DFT results

* polar orthorhombic (Pca21) ZrO2 with In on 12.5% of the cation sites and compensating vacancies on 3.12% of the O sites, fully relaxed, one Zr28In4O62 SQS, lowest unconstrained polarization switching pathway found for 32 f.u.: LDA (remark: not checked against measurements) activation barrier for ferroelectric switching 29.3 meV per formula unit
* surface step Ir(CH3C(O)CC(CH3)O)(C2H4)2* → Ir(C2H4)2* + CH3C(O)CC(CH3)O* on the Ir(111) surface: rev-vdW-DF2 (remark: this method missed its lab check; no saddle, as the path falls straight to the products; the top lies below the separated reactants or products) energy of the highest point on the proposed path relative to the adsorbed reactant -0.05 eV
* gaseous TeO2Br2, name: dibromodioxotellurium: ωB97M-V//ωB97X-D3(BJ) O(2p) character of the hole left by vertical ionisation 92 %, Br(4p) character of the hole left by vertical ionisation 6 %, RMS radius of the orbital vacated by vertical ionization 1.5 Å
* the gas-phase dissociative electron attachment e⁻ + RuOF3 → RuOF2 + F⁻: B2GP-PLYP-D3(BJ)//ωB97X-D3(BJ) (remark: not checked against measurements) thermodynamic energy threshold E_thr at 0 K -0.42 eV
* amorphous InGaZnO4, O atom (neighbours Ga at 1.79 Å (which has 4 O), Ga at 1.79 Å (4 O); 2.96 Å from the defect) at an O vacancy holding one H (charge +1; as H on metal; the missing O was bonded to 1 Ga and 2 Zn; nearest metals Zn at 1.9 Å, Zn at 2.1 Å, Ga at 2.1 Å, Zn at 2.8 Å and In at 3.3 Å): r²SCAN (remark: such values missed their lab check; a learned potential made the glass; includes a lasting rearrangement of the glass; the sign means little, as η is near 1) electric quadrupole coupling constant C_Q of the O-17 nucleus -4.33 MHz, EFG asymmetry parameter η 0.96
* IrAl (Pm-3m), F migration by the interstitial mechanism, under 1 bar of F2, as if the solution stayed dilute and no compound formed: r²SCAN+rVV10 + harmonic transition-state theory on rescaled r²SCAN geometries and vibrations (remark: not checked against measurements; the real crystal is probably full of vacancies, unlike this ideal one) log₁₀ of the permeability Φ (atoms m⁻¹ s⁻¹) at 100 °C -14.6, log₁₀ of the permeability Φ (atoms m⁻¹ s⁻¹) at 400 °C 0.0, log₁₀ of the permeability Φ (atoms m⁻¹ s⁻¹) at 800 °C 6.8
* gas-phase reaction YCp3(PH3) → YCp3 + PH3: CCSD(T)//PBE0-D3(BJ) (remark: not checked against measurements) bond dissociation energy at 298 K (as an enthalpy) 48.1 kJ mol⁻¹
* Si adatom on the Si-terminated (211) surface of CuAl2-type Ta2Si, top atoms rearranged into the most stable geometry found in the bulk-terminated surface cell: GGA-PBEsol (remark: not checked against measurements; this form of the face wouldn't be stable in equilibrium) effective formation energy (stoichiometric bulk reference, 300 °C) -0.14 eV
* monoclinic HfO2, (Si_Hf–C_O) defect complex, ground-state structure at each charge state q: HSE (remark: the supercell may bias an open shell's anisotropy; not checked against measurements) thermodynamic transition level ε(+3/+2) relative to the valence band maximum at a hydrostatic volumetric strain of -1.5% 2.622 eV, thermodynamic transition level ε(+3/+2) relative to the valence band maximum at a hydrostatic volumetric strain of +1.5% 2.738 eV, CTL (+3/+2) referenced to the valence band edge, -2% in-plane biaxial strain on (001) 2.698 eV, CTL (+3/+2) referenced to the valence band edge, +2% in-plane biaxial strain on (001) 2.694 eV, Fermi level above E_V at which the stable charge state changes between +3 and +2, at -1% strain under uniaxial stress along [100] 2.704 eV, Fermi level above E_V at which the stable charge state changes between +3 and +2, at +1% strain under uniaxial stress along [100] 2.644 eV
* amorphous mixed oxide of indium, gallium and zinc in the atomic proportions 1:3:6, Zn atom (bonded to 3 O; 2.64 Å from the defect) at interstitial H (charge +1; as a hydroxyl; nearest metals Zn at 2.4 Å, Ga at 2.5 Å, Zn at 2.6 Å, Zn at 2.8 Å and Zn at 2.9 Å): LAK on r²SCAN geometries (remark: such values missed their lab check; a learned potential made the glass) ⁶⁷Zn quadrupole coupling C_Q (eQV_zz/h) 58.4 MHz
* amorphous SiO2 with 4.1 OH/nm², reaction [C2H3O2]* + HfCl4 → Cl* + [C2H3O2]HfCl3 at a full inhibitor layer of acetic acid (bound by AcOH + OH* → C2H3O2* + H2O; 3.4 per nm²), less one molecule per cell,, 1.45 nm² supercell, gas pressure 10 Pa: transition-state theory on ωB97M-V//r²SCAN+rVV10 (remark: not checked against measurements; one patch of a glass that a learned potential made; the slab has a lower form; with estimated vibrations) log10 of the surface reaction rate constant relative to the adsorbed state, k in s⁻¹, T = 250 °C -0.8
* a-InZnO (In:Zn = 1:2), In atom (neighbours O at 2.13, 2.14 and 2.15 Å; nearest metal Zn at 2.84 Å; 4.09 Å from the defect) with the most spin in its sphere at an O vacancy holding one H (charge 0; as H on metal; the missing O was bonded to 4 Zn; nearest metals Zn at 1.7 Å, Zn at 1.8 Å, Zn at 2.3 Å, Zn at 3.2 Å and Zn at 3.4 Å): LAK on r²SCAN geometries (remark: a learned potential made the glass; this form is never the stable one in HSE06) integrated s spin density within the atom's PAW sphere 0.181 electrons, spin-up minus spin-down p occupancy of the atom's PAW sphere 0.097 electrons, d-orbital spin population in the atom's PAW sphere -0.010 electrons
* wurtzite AlN (P63mc), C on N's site next to a vacancy of Al, charge -2, atom: Al with 3 N at 1.88 to 1.95 Å and 1 C at 1.92 Å, 1.9 Å from the defect: r²SCAN ΔSCF (remark: such values missed their lab check, which had only other elements) Al 2p core-level binding energy shift from the defect-free crystal -1.30 eV, Al 2p initial-state CLS vs. defect-free bulk -1.13 eV, screening contribution to the Al 2p binding-energy shift with respect to the pristine crystal -0.17 eV
* solution-phase reaction Sn(OH)3(OSn(OH)3) + H3PO4 = Sn(OH)3(OP(O)(OH)2) + Sn(OH)4 (as written, in water), 1 M undissociated species in pure water, implicit solvent only: ωB97M-V/SMD//B3LYP-D4 (remark: checked against only a few measurements) ΔG_rxn at 25 °C -15.8 kJ mol⁻¹, reaction energy (electronic, no ZPE or thermal corrections) -6.9 kJ mol⁻¹
* breakup of the free SiF2(NCO)⁻ ion into separated SiF2 and NCO⁻ fragments: ωB97M-V//ωB97X-D3(BJ) (remark: not checked against measurements) dissociation energy D_0 1.98 eV
* Cu2LiGe (Fm-3m, no. 225), Fuchs–Sondheimer p = 0, no grain-boundary scattering, averaged over orientations: RPBE + a Boltzmann size-effect model (remark: not checked against measurements; its bulk resistivity comes from a calculation that missed its lab check) film resistivity ρ at t = 5 nm, T = 295 K 17.7 μΩ-cm, film resistivity ρ at t = 10 nm, T = 295 K 13.2 μΩ-cm, film resistivity ρ at t = 20 nm, T = 295 K 10.7 μΩ-cm, film resistivity ρ at t = 50 nm, T = 295 K 9.28 μΩ-cm